DFT results

At the PBEsol level, monoclinic NaSbO₂ (sodium antimonite) in C2/c (remark: doubtful) shows a static relative permittivity of 15.2. At the PBEsol level, cubic ordered CdSe₀.₂₅S₀.₇₅ in P4̄3m (remark: doubtful) shows a static relative permittivity of 10.6. According to PBEsol, γ-Ge3N4 in Fd-3m has a static relative permittivity of 15.6. When Ge3N4 (phase not stated) is measured, the static permittivity is 6.5 (film). At the PBEsol level, greenockite (cadmium sulphide) (remark: doubtful) shows a static relative permittivity of 9.6. In experiments on CdS (P63mc), the static permittivity is 10 (wurtzite, 300 K). At the PBE level, β-LiAsSe₂ (remark: doubtful) shows a static relative permittivity of 22.0. According to PBEsol, trigonal Ga₆P₅N in P31m (remark: doubtful) has a static relative permittivity of 13.0. At the PBE level, trigonal Na₂LiCu₃Cl₆ in P31m (remark: doubtful) shows a static relative permittivity of 8.2. According to PBEsol, magnesium aluminum oxide spinel in Fd3̄m has a static relative permittivity of 8.2. When it is measured, the static permittivity is 8.5 (spinel). According to PBEsol, orthorhombic ordered Cd₀.₂₅Mg₀.₅Zn₀.₂₅S₀.₅Se₀.₅ in Cmm2 has a static relative permittivity of 8.4. At the PBE level, cubic ordered K₂Se₀.₂₅S₀.₇₅ in Pm3̄m shows a static relative permittivity of 6.4. At the PBE level, willemite-II silicon nitride shows a static relative permittivity of 9.5. When Si3N4 (phase not stated) is measured, the static permittivity is 7.5 (300 K). At the PBE+D3(BJ) level, monoclinic Hf₂ZrS₄TeSe in Cm (remark: doubtful) shows a static relative permittivity of 38.9. At the PBE level, hexagonal Ca₃SSe₂ in P6̄m2 shows a static relative permittivity of 12.7. At the PBEsol level, monoclinic ordered GaP₀.₇₅As₀.₂₅ in Cm shows a static relative permittivity of 13.3. According to PBEsol, monoclinic Na₃Y₃Se₅S in Cm has a static relative permittivity of 14.0. At the PBE level, CuAu-ordered Ga₀.₅Al₀.₅As in P4̄m2 (remark: doubtful) shows a static relative permittivity of 13.9.